the aqueous cleavage of the Si-O bond of SiF3-OTi(OH)3 (a cluster model of a silicate of Ti) by HF2⁻, 3 further explicit waters, etchant at 1 mol/L, associative path
functional: ωB97M-V/C-PCM//B3LYP-D4
remark: this method missed its lab check; includes the metal's uptake of water; the metal may hold too few waters; forms with a further bridge, which can be much lower, were left out
Gibbs free energy of the third intermediate (adduct) relative to the separated reactants at 25 °C: -59.5 kJ/mol
ΔG‡ of TS4 (Si–O bond scission) measured from the separated reactants at 25 °C: -2.4 kJ/mol
relative free energy of the product complex (PC) at 25 °C, with the sum of the isolated reactants set to zero: -45.1 kJ/mol

scission of the Si-N bond of SiF3-NHSiH3 (a Si3N4 model cluster) by OH⁻ in aqueous solution, 6 further explicit waters, etchant at 1 mol/L, associative path
functional: ωB97M-V/SMD//B3LYP-D4
remark: this method missed its lab check
Gibbs free energy of the third intermediate (adduct) relative to the separated reactants at 25 °C: -80.1 kJ/mol
ΔG‡ of TS4 (Si–N bond scission) measured from the separated reactants at 25 °C: -70.1 kJ/mol
relative free energy of the product complex (PC) at 25 °C, with the sum of the isolated reactants set to zero: -98.4 kJ/mol